First-principles data

| Compound | Space group | Case | Method | Hole deformation potential [eV] |
|---|---|---|---|---|
| Ag<sub>2</sub>CdSiTe<sub>4</sub> | I-42m | - | strained cells' levels (r2SCAN, without spin-orbit coupling) | 2.5 |
| Mg<sub>3</sub>Hg<sub>2</sub>Se<sub>5</sub> | I-4m2 | - | strained cells' levels (r2SCAN, without spin-orbit coupling) | 1.7 |
| alpha-BaCu<sub>2</sub>Se<sub>2</sub> | - | - | strained cells' levels (r2SCAN, without spin-orbit coupling) | 2.0 |
| PbCu<sub>2</sub>O<sub>2</sub> | C2/c | temperature: 900, bands: hse06, carriers: holes, doping: 19 | strained cells' levels (r2SCAN, without spin-orbit coupling) | 1.2 |
| zinc indium telluride (ZnIn<sub>2</sub>Te<sub>4</sub>) | I-4 | temperature: 600, bands: hse06, carriers: holes, doping: 19 | strained cells' levels (r2SCAN, without spin-orbit coupling) | 2.0 |
| GaAlSb<sub>2</sub> | R3m | - | strained cells' levels (r2SCAN, without spin-orbit coupling) | 3.0 |
| Al<sub>2</sub>SiTe | I-42d | - | strained cells' levels (r2SCAN, without spin-orbit coupling) | 1.7 |
| CdZn<sub>2</sub>Te<sub>3</sub> | Imm2 | temperature: 900, bands: hse06, carriers: holes, doping: 19 | strained cells' levels (r2SCAN, without spin-orbit coupling) | 2.3 |